LaAl2As3(100) (Cmc21) | DFT-r2SCAN | surface energy: 0.58 J/m²